(001)-oriented monoclinic Ba2InTe4 surface in P2_1/m, 9.3 Å thick | GGA-PBEsol | electronic DOS in a window of about ±0.2 eV centered on the Fermi energy: 0.075 states/eV per atom
Ta2GaC MAX phase in P63/mmc, S substituting for C, 1 in 8 | r²SCAN (remark: doubtful) | ΔE_sub: 2.56 eV
(001)-oriented wolframite-type nickel(II) molybdate surface, 4.9 Å thick | HSE06 (remark: not the ground state) | ionization energy: 8.32 eV
(101)-oriented tetragonal BaAl2Ge2 surface in I4/mmm, 12.1 Å thick | r²SCAN | workfunction: 4.15 eV
Ge8Si5C3 in Cm, neutral Si vacancy (site 5 of 5), 48-atom cell | HSE12s | electronic DOS in a window of about ±0.4 eV centered on the Fermi energy: 0.177 states/eV per atom
Y3Cu4Ga4 in Immm | PET-MAD-S 1.6 (machine-learned potential) | bulk modulus B: 84 GPa
cubic SrCdNi6O8 in Pm-3 | GGA-PBEsol | enthalpy of formation: -1.12 eV atom⁻¹
monoclinic Cu2ZnSiS3Se in Cm, substitutional Ag impurity at the Cu site (Ag(Cu)), substituted fraction x = 1/8 | M06-SX | calculated max. energy gap near EF: 2.482 eV | calculated gap between the highest occupied and lowest unoccupied levels: 2.482 eV
monoclinic Ti11Sb5 in C2, neutral interstitial B atom (B(i)), 32-atom supercell | r²SCAN | maximum host-atom displacement: 0.419 angstrom
orthorhombic Hf3NbCN2 in Imm2 | optB88-vdW | electronic DOS in a window of about ±0.2 eV centered on the Fermi energy: 0.450 states/eV per atom
ZrTiS2Se2 in P2/m | r²SCAN+D3(BJ) | unit-cell parameter a: 5.962 angstrom | unit-cell edge length b: 3.595 angstrom | length of lattice vector c: 6.242 angstrom | theoretical density: 4.483 g/cc | mean NN distance: 2.507 angstrom | average distance d_avg from Zr to the 6 nearest atoms: 2.623 angstrom
tetragonal MgFeNi2C in P4/mmm | GGA-PBEsol | volume: 10.6 Å³/atom
Ga2O3 in Pbcn | HSE06 | unit-cell parameter a: 7.349 angstrom | unit-cell edge length b: 4.991 angstrom | length of lattice vector c: 5.105 angstrom | theoretical density: 6.649 g/cc | mean NN distance: 1.934 angstrom | shortest nearest-neighbor distance: 1.929 angstrom [measured: Ga2O3 (α (corundum), R-3c): density = 6.4762 g/cm³ (297 K, X-ray density)]
tetragonal LaRhPdGa2 in P4/nmm | HSE06 | electronic DOS in a window of about ±0.4 eV centered on the Fermi energy: 0.416 states/eV per atom
triclinic WSTe in P1, substitutional As impurity at the Te site (As(Te)) (site 1 of 4), substituted fraction x = 1/8 | r²SCAN+rVV10 | unit-cell parameter a: 3.329 angstrom | unit-cell edge length b: 5.775 angstrom | length of lattice vector c: 13.78 angstrom | average distance from the impurity site to the 3 nearest atoms: 2.568 angstrom | volumetric strain based on volume per atom: -2.527 %
Ca3Sb2S4Te2 in R-3m, P substituting for S (next to 3 Ca and 3 Sb), 1 in 16 | HSE06+D3(BJ) (remark: doubtful: the run may have ended in a false, metastable or unconverged electronic or spin state) | calculated max. energy gap near EF: 1.244 eV | calculated gap between the highest occupied and lowest unoccupied levels: 0.000 eV | cell spin magnetic moment: 0.500 μB | maximum local spin moment: 0.118 μB